monoclinic WSSe (Pm), isolated sheet, 2-layer
functional: SevenNet-l3i5+D3(BJ) (machine-learned potential)
cleavage energy E_cl: 0.5 J/m²

hexagonal graphite (carbon), isolated sheet, 1-layer-thick film
functional: rev-vdW-DF2
cleavage energy E_cl: 0.4 J/m²

2H-TaS2 (P63/mmc), sheet, 5 layers
functional: PBE+D3(BJ)
cleavage energy E_cl: 0.6 J/m²

Hf2VS4Se2 (Cm), sheet, 1 layer
functional: PBE+D3(BJ)
cleavage energy E_cl: 0.5 J/m²

1T-platinum(IV) selenide, isolated sheet, 2-layer
functional: PBE+D3(BJ)
cleavage energy E_cl: 0.7 J/m²

monoclinic In₄TeSSe₂ (Cm), isolated sheet, 1-layer-thick film
functional: PET-OMat-S+D3(BJ) (machine-learned potential)
cleavage energy E_cl: 0.3 J/m²

monoclinic germanium monophosphide (C2/m), isolated sheet, 1-layer-thick film
functional: MACE-MPA-0+D3(BJ) (machine-learned potential)
cleavage energy E_cl: 0.6 J/m²

BiSbSTe2 (R3m), sheet, 1 layer
functional: PET-OMAD-S+D3(BJ) (machine-learned potential)
cleavage energy E_cl: 0.7 J/m²

trigonal SnSSe (P3m1), isolated sheet, 1-layer-thick film
functional: LDA
cleavage energy E_cl: 0.2 J/m²

β-indium(II) selenide, isolated sheet, 2-layer
functional: r2SCAN+D3(BJ)
cleavage energy E_cl: 0.3 J/m²

tetradymite-type Bi₂Se₂Te, isolated sheet, 3-layer
functional: PET-OMat-S+D3(BJ) (machine-learned potential)
cleavage energy E_cl: 0.3 J/m²

rhombohedral cadmium(II) chloride (R-3m), isolated sheet, 2-layer
functional: LDA
cleavage energy E_cl: 0.2 J/m²

rhombohedral antimony(III) sulfide (R-3m), isolated sheet, 2-layer
functional: PBE+D3(BJ)
cleavage energy E_cl: 0.4 J/m²

hexagonal gallium monosulfide (P6₃mc), isolated sheet, 3-layer
functional: PET-OMat-S+D3(BJ) (machine-learned potential)
cleavage energy E_cl: 0.3 J/m²

CdI2-type nickel(IV) oxide, isolated sheet, 2-layer
functional: PBE+D2
cleavage energy E_cl: 0.4 J/m²

monoclinic antimony oxysulfide (C2/m), isolated sheet, 1-layer-thick film
functional: r2SCAN+D3(BJ)
cleavage energy E_cl: 0.4 J/m²

CdI2-type hafnium(IV) selenide, isolated sheet, 4-layer
functional: PBE+D3(BJ)
cleavage energy E_cl: 0.5 J/m²

NiClI (R3m), sheet, 2 layers
functional: MACE-MPA-0+D3(BJ) (machine-learned potential)
cleavage energy E_cl: 0.3 J/m²

monoclinic ordered MoS₁.₅Se₀.₅ (Pm), isolated sheet, 2-layer
functional: PET-OMat-S+D3(BJ) (machine-learned potential)
cleavage energy E_cl: 0.5 J/m²

rhombohedral SbGaSe₂Te (R3m), isolated sheet, 3-layer
functional: PBE+D3(BJ)
cleavage energy E_cl: 0.5 J/m²

TiSnSe4 (P2/m), sheet, 2 layers
functional: LDA
cleavage energy E_cl: 0.2 J/m²

Al2PbGeI2 (P3m1), sheet, 1 layer
functional: PBE+D3
cleavage energy E_cl: 0.3 J/m²

Pt3S2Se4 (C2/m), sheet, 1 layer
functional: PET-OMAD-S+D3(BJ) (machine-learned potential)
cleavage energy E_cl: 1.0 J/m²

monoclinic MgSn₂O₃ (C2/m), isolated sheet, 1-layer-thick film
functional: PBE+D3(BJ)
cleavage energy E_cl: 0.4 J/m²